First-principles data

Crystal; Symmetry; System; experiment; Method; Result
BaH4O3; Pmc21; neutral O interstitial, 32-atom cell; -; hybrid DFT (HSE06); "theoretical largest energy gap near the Fermi level 5.812 eV; theoretical energy separation between the highest filled and lowest empty states 5.812 eV"
MgZnMo2N4; P-3m1, trigonal; phosphorus at the nitrogen position (P_N) (next to 3 Mg and 3 Mo), 1 in every 16 substituted; -; RS-DDH; "theoretical largest energy gap near the Fermi level 0.963 eV; theoretical energy separation between the highest filled and lowest empty states 0.963 eV"
vacancy-ordered double perovskite Rb2PtCl6; Fm-3m; Cs substituting for Rb, 1 in 8; -; CAM-B3LYP; "theoretical largest energy gap near the Fermi level 6.430 eV; theoretical energy separation between the highest filled and lowest empty states 6.430 eV"
PbClBr; Pnma, orthorhombic; -; -; DFT-LDA; "theoretical largest energy gap near the Fermi level 3.201 eV; theoretical energy separation between the highest filled and lowest empty states 3.201 eV"
Cd7HgS6Te2; P3m1, trigonal; phosphorus at the sulfur position (P_S) (site 1 of 6), 1 in every 18 substituted; -; hybrid DFT (HSE06); "theoretical largest energy gap near the Fermi level 0.959 eV; theoretical energy separation between the highest filled and lowest empty states 0.000 eV"
zinc orthotitanate (Zn2TiO4); P4322, tetragonal; -; Zn2TiO4 (cubic inverse spinel, Fd-3m): optical gap 3.44 eV (direct Tauc plot, phase assigned within multiphase powder, diffuse reflectance Tauc plot); DSH; "theoretical largest energy gap near the Fermi level 5.509 eV; theoretical energy separation between the highest filled and lowest empty states 5.509 eV"
RaB2PbO6; R-3, rhombohedral; neutral hydrogen interstitial (H_i), 40-atom supercell; -; B3LYP; "theoretical largest energy gap near the Fermi level 3.593 eV; theoretical energy separation between the highest filled and lowest empty states 3.593 eV; total spin moment ms of the cell 1 Bohr magnetons; maximum local spin moment 0.715 Bohr magnetons"
KRhO2; R-3m, rhombohedral; -; -; hybrid DFT (HSE06); "theoretical largest energy gap near the Fermi level 3.302 eV; theoretical energy separation between the highest filled and lowest empty states 3.302 eV"